Calculated properties

With r2SCAN+rVV10 on r2SCAN geometries, we obtain for (111) cleavage with Zn replacing Ir atoms at the fracture plane in cubic iridium (Fm3̄m) (3.91 Zn per nm² or 1 per 4 primitive cells of the plane, neutral cell, cut between atomic planes 2.22 Å apart) (remark: the same calculation in r2SCAN missed its lab check) a change in the relaxed work of separation per Zn atom (its segregation energy from the crystal to the new surface, negative if it embrittles) of -0.32 eV and a relative change in the relaxed work of separation (from the pure crystal's) of -3.4 %.